First-principles data

When a vacancy on the Al sublattice in alpha-Al<sub>2</sub>O<sub>3</sub> (charge -1, spin 1, about C1 symmetry, nucleus: O with 3 Al at 1.87 to 1.94 Å, with the most spin, mean of 2 alike) is calculated with r2SCAN on HSE06 geometries (remark: in a test radical the isotropic part was over 25% off the all-electron value), the isotropic ¹⁷O hyperfine constant A<sub>iso</sub> is -45.8 MHz and the axial component of the ¹⁷O hyperfine tensor, (A∥ − A<sub>iso</sub>)/2 is -54.7 MHz. When interstitial H next to a Ti substitutional on Hf in m-HfO<sub>2</sub> (charge 0, spin 1/2, about C1 symmetry, nucleus: O with 1 H at 0.99 Å, 1 Ti at 2.15 Å and 2 Hf at 2.18 to 2.25 Å, 2.15 Å from the atom with the most spin) is calculated with r2SCAN on HSE06 geometries (remark: in a test radical the isotropic part was over 25% off the all-electron value), the isotropic ¹⁷O hyperfine constant A<sub>iso</sub> is 1.14 MHz and the axial component of the ¹⁷O hyperfine tensor, (A∥ − A<sub>iso</sub>)/2 is -0.83 MHz. We ran PBEsol on HSE06 geometries on a vacancy on the O sublattice in low quartz (SiO<sub>2</sub>) (charge +1, spin 1/2, about C1 symmetry, nucleus: O with 2 Si at 1.61 to 1.62 Å, 1.62 Å from the atom with the most spin, the 2nd highest in isotropic coupling's size of 3 such) (remark: this charge is never the stable one) and found that its isotropic ¹⁷O hyperfine constant A<sub>iso</sub> is -90.0 MHz, its axial component of the ¹⁷O hyperfine tensor, (A∥ − A<sub>iso</sub>)/2 is -7.02 MHz, its eQV_zz/h at the ¹⁷O nucleus is -5.33 MHz and its local spin population from Voronoi analysis is 0.054 electrons. When a Ge substitutional on Zr in baddeleyite (ZrO<sub>2</sub>) (charge +1, spin 1/2, about C1 symmetry, nucleus: O with 4 Zr at 2.15 to 2.29 Å, 2.53 Å from the atom with the most spin) is calculated with DFT-HSE06, the isotropic ¹⁷O hyperfine constant A<sub>iso</sub> is -5.60 MHz, the axial component of the ¹⁷O hyperfine tensor, (A∥ − A<sub>iso</sub>)/2 is -4.11 MHz, the local spin population from Voronoi analysis is 0.021 electrons, the integrated s spin density inside the atomic PAW sphere is 0.001 electrons and the integrated p spin density inside the atomic PAW sphere is 0.020 electrons.